Computed values

HSE06-D3(BJ)//r2SCAN+rVV10 with a ωB97M-V cluster correction gives the reaction O-InEt2* + H2O → O-InEt(OH)* + C2H6 (co-reactant's ligand exchange; following O-H* + InEt3 → O-InEt2* + C2H6; the grafted In is bonded to one O and one OH of the surface) on (101) surface of α-cristobalite SiO2 with 4.9 Q³ silanols per nm² (periodic cell with a 1.63 nm² cross section) (remark: not checked against measurements) a reaction energy (from the separated reactants to the separated products) of -0.29 eV, a reaction energy (from the separated reactants to the adsorbed products, before desorption) of -0.62 eV and a desorption energy of the gaseous product of 0.33 eV.